Simulation summary

Q: What does LDA on r2SCAN+rVV10 geometries give for two Sc atoms substituting for Al, paired, at the 180° domain wall on (10-10) in wurtzite AlN (IDB*-type inversion domain wall (zigzag), defect in the 0 charge state at (0.333, 0.667, 0) and (-0.667, -0.333, 0) of the non-polar reference cell, areal defect density 1/93 Å⁻², flat-wall migration) (remark: not checked against measurements)?
A: The overall energy barrier for the domain wall to pass the defect, easier direction is 3.063 eV, the overall energy barrier for the domain wall to pass the defect, harder direction is 3.079 eV and the energy barrier for moving the defect-free domain wall over the same wall area is 2.976 eV.